DFT results

Within r²SCAN+U+rVV10, monoclinic tungsten pentafluoride (space group C2/c) is found to have a magnetic moment of 0.17 μB/atom.
Within r²SCAN, monoclinic Sc6PtGe2Se3 (space group C2/m) is found to have a magnetic moment of 0.04 μB/atom.
monoclinic Mn2(SO4)(OH)2 (space group C2/c) was studied in r²SCAN+U, where its magnetic moment equals 0.00 μB/atom.
Within r²SCAN, monoclinic CrZr2Se4 (space group C2/m) is found to have a magnetic moment of 0.00 μB/atom.
NiRu2Ir2 (space group C2/c) was studied in r²SCAN, where its magnetic moment equals 0.16 μB/atom.
Within r²SCAN+U, MoO2Te (space group P-1) is found to have a magnetic moment of 0.00 μB/atom.
Within r²SCAN+rVV10, trigonal NaAgMnTe2 (space group P3m1) is found to have a magnetic moment of 0.00 μB/atom.
Within r²SCAN+rVV10, C10H12CuN2O8S2 (space group P21/c) is found to have a magnetic moment of 0.03 μB/atom.
cubic Mo3Mn (space group Pm-3n) was studied in r²SCAN, where its magnetic moment equals 0.00 μB/atom.
Within r²SCAN+rVV10, monoclinic C12H20MnN6O8S2 (space group C2/m) is found to have a magnetic moment of 0.10 μB/atom.
monoclinic La8Co2Rh3 (space group C2/m) was studied in r²SCAN, where its magnetic moment equals 0.00 μB/atom.
Within r²SCAN+U, Sr2TaMoO6 (space group Fm-3m) is found to have a magnetic moment of 0.00 μB/atom.